compound & space group & method & real dielectric function ε1(633 nm) & imaginary part of the dielectric function at 633 nm \\
\hline
ScPt2In7 & I4/mmm & r2SCAN & -1.4 & 26 \\
VMoC & P3m1 & r2SCAN & 4.3 & 23 \\
UScTc₂ & P4/mmm & r2SCAN & 14 & 42 \\
Y3ZrSb4 & Cmmm & r²SCAN+rVV10 & 9.6 & 13 \\